* gaseous HfCl⁻, triplet, anion of: hafnium monochloride: B2GP-PLYP-D3(BJ)//ωB97X-D3(BJ) (remark: the singlet is spin-contaminated, so the true gap is probably about twice this) triplet-to-singlet electronic energy change 0.13 eV
* a-SiO₂ (4.1 OH/nm²), reaction O-H* + Hf(NEtMe)4 → O-Hf(NEtMe)3* + HNEtMe (Hf(NEtMe)4 = tetrakis(ethylmethylamido)hafnium) at a full inhibitor layer of butylphosphonic acid (bound by BuPO3H2 + OH* → PC4H10O3* + H2O; 3.4 per nm²), less one molecule per cell,, 1.45 nm² periodic slab, gas held at 10 Pa: transition-state theory on r2SCAN+rVV10 (remark: not checked against measurements; an unconfirmed saddle; one patch of a glass that a learned potential made; the separated products may be too high; the slab has a lower form; with estimated vibrations) log10 of the site-normalised net rate (s⁻¹) at 150 °C, parallel reactions not considered 0.0, log10 of the site-normalised net rate (s⁻¹) at 250 °C, parallel reactions not considered -1.5, log10 of the site-normalised net rate (s⁻¹) at 350 °C, parallel reactions not considered -2.5
* clean RuAl(110) surface, Cl atom (bonded to Sn) of intact adsorbed SnCl4, at a coverage of 1.00/nm²: RPBE ΔSCF on r2SCAN+rVV10 geometries (remark: its lab check passed, but had no case like this; partly dissociated, with a bond stretched by over 18%; at best metastable, as a reacted form is lower; a charge-transfer final state, so the main line may lie higher) Cl 2p3/2 BE (vs. EF, one-point calibration to experiment) 198.03 eV
* amorphous In-Ga-Zn oxide (In:Ga:Zn = 3:2:1), In atom (bonded to 5 O at 2.05 to 2.29 Å), defect-free, quenched sample 1: LAK on r2SCAN geometries (remark: such values missed their lab check, which had only other elements; a learned potential made the glass) ¹¹⁵In NQCC (C_Q) 201 MHz
* ferroelectric orthorhombic hafnium(IV) oxide, oxygen monovacancy (VO), on O bonded to 4 Hf at 2.18 Å on average, magnetization 1 μB per cell at charge +1 and 0 μB per cell at charge 0, not the lowest-energy form at charge +1: DD-r2SCAN (remark: such values missed their lab check) emission FWHM at 0 K for electron capture in charge state +1 0.48 eV, emission FWHM at 0 K for hole capture in charge state 0 0.49 eV
* clean Cu(111), HfCl4 adsorbed on a full inhibitor layer of 1-hexyne (bound by BuCCH → C6H9* + ½ H2; 6.1 per nm²), less one molecule per cell,, 1.48 nm² surface unit cell: r2SCAN+rVV10 (remark: the adsorbed precursor has a lower state, perhaps behind a barrier) shortest Hf–H distance between the molecule and an inhibitor (Hf in the molecule, H in the inhibitor) 3.15 angstrom, precursor Hf height above the top non-hydrogen atom of the undisturbed layer 1.7 angstrom, Bader net charge of the adsorbate -0.07 e
* low-density amorphous structure of InGaZnO₄ at 5.53 grams per cubic centimetre, O atom (bonded to 3 In; 2.01 Å from the defect) at interstitial H (charge -1; as a hydroxyl; nearest metals Zn at 2.4 Å, Zn at 2.6 Å, In at 2.8 Å, Zn at 3.2 Å and In at 3.3 Å): HSE06 on r2SCAN geometries (remark: such values missed their lab check; a learned potential made the glass; metals trap two of the electrons, and in HSE06 such forms are almost never as stable as charge +1) ¹⁷O C_Q 4.78 MHz
* Si(100)(2×1) with 0.5 ML OH and 0.5 ML H paired on each dimer, with OH confined to one side of the row, O atom (in C5H8O2; bonded to H and C; accepting an H bond from O, donating an H bond to O) of reacted acetylacetone (enol) (inserted into a surface Si-Si bond), at a coverage of 0.85/nm²: PBEsol ΔSCF on r2SCAN+rVV10 geometries (remark: not checked against measurements; other products may be lower) core-level O 1s binding-energy shift (relative to O bonded to H and C in gaseous Hacac) -1.10 eV
* Mo₃NiB₃ [No. 63], crystal structure from r²SCAN, cell edges a, b, c in order of increasing length: DFT-r2SCAN Sharvin conductance per unit area through the (111) plane 0.503 ×10¹⁵ S/m²
* reaction Ir(MeCp)(chd)* + H* → Ir(chd)* + MeCpH* on Ir(111), MeCpH: 1-methylcyclopentadiene, chd: 1,3-cyclohexadiene: r2SCAN+rVV10//rev-vdW-DF2 (remark: the same calculation in rev-vdW-DF2 missed its lab check; only an estimate, as no saddle converged) E_act vs. separately adsorbed reactants 1.04 eV
* adsorbed PH on Al/Co-terminated CoAl(110): r2SCAN+rVV10//rev-vdW-DF2 (remark: the same calculation in rev-vdW-DF2 missed its lab check; the slab's lower magnetic state isn't used) formation energy with PH₃(g) and H₂(g) as reference states -1.87 eV
* 4H-SiC [P63mc], B on Si's site next to interstitial H, 4H polytype, charge -1, spin 1/2, on the hexagonal site of Si, about C3v symmetry, nucleus: H with 1 C at 1.09 Å, part of the defect, 1.71 Å from the atom with the most spin: DD-PBE0 on HSE06 geometries isotropic ¹H HFCC a_iso -11.4 MHz, axial component b of the ¹H hyperfine tensor (with A∥ = a + 2b) 10.1 MHz, Voronoi atomic spin population ρ 0.031 electrons